{"formula": "hydroxylated monoclinic HfO2(001) surface (7.6 bridging OH/nm²)", "case": "O atom (bonded to C, and to Hf of the surface; accepting an H bond from O) of intact adsorbed hexafluoroacetylacetone (enol), coverage 0.95 per nm²", "xc": "PBEsol ΔSCF on r²SCAN+rVV10 geometries", "remark": "not checked against measurements; at best metastable, as a reacted form is lower", "O 1s binding energy shift with respect to O bonded to C in Hhfac vapor [eV]": -2.35}
{"formula": "amorphous In-Ga-Zn oxide (In:Ga:Zn = 1:4:1)", "case": "O atom (neighbours Zn at 1.89 Å (which has 4 O), In at 2.01 Å (5 O), In at 2.12 Å (6 O)), defect-free, quenched sample 5", "xc": "HSE06 ΔSCF on r²SCAN geometries", "remark": "not checked against measurements; a learned potential made the glass", "E_B(O 1s) − ⟨E_B(O 1s, defect-free film)⟩ [eV]": -0.51}
{"formula": "SiO2/Si(110) interface", "case": "O atom (bonded to 1 Si at 1.60 Å and 1 Sb at 1.94 Å with an angle of 149°; bonded to the added Sb; 1.9 Å into the amorphous SiO2 from the interface) at a Si dangling bond (backed by two O and one Si) with Sb in place of the Si (charge 0; 1.7 Å into the amorphous SiO2 from the interface) in a stack", "xc": "PBEsol ΔSCF on HSE06 geometries", "remark": "atoms' shifts narrowly missed their lab check; one small model of the interface", "O 1s XPS peak shift toward higher binding energy from the average position inside the amorphous SiO2 before the defect is introduced [eV]": -1.62, "initial-state contribution to the O 1s core-level shift relative to the mean line position inside defect-free amorphous SiO2 [eV]": -0.45, "core-hole screening part of the oxygen 1s XPS peak shift from the mean position inside the defect-free amorphous SiO2 layer [eV]": -1.17}
{"formula": "amorphous indium zinc oxide with an atomic In:Zn ratio of 1:1", "case": "O atom (of a hydroxyl; neighbours Zn at 1.98 Å (which has 4 O), In at 2.15 Å (5 O), Zn at 2.20 Å (4 O); H at 1.004 Å; 1.0 Å from the defect) at interstitial H (charge +1; as a hydroxyl; nearest metals Zn at 2.5 Å, Zn at 2.5 Å, In at 2.6 Å, Zn at 2.9 Å and Zn at 2.9 Å)", "xc": "r²SCAN ΔSCF", "remark": "a learned potential made the glass; without the cell's charged background, about 0.2 eV higher per unit of positive charge", "E_B(O 1s) − ⟨E_B(O 1s, defect-free film)⟩ [eV]": 1.91}